| Crystal | Symmetry | Method | Result |
|---|---|---|---|
| HfRbF5 | No. 2 | PBE0 | energy of formation -3.7 eV/atom |
| (102) BiMn2Sr2SbH2 surface | No. 99 | r2SCAN | surface energy 0.5 J/m2 |
| Ta2Cu2TeSe3 | No. 156 | HSE06 | calculated band gap 0.3 eV |
| (01-12) Sn2Mg6Sb surface | No. 164 | r2SCAN | surface energy 0.4 J/m2 |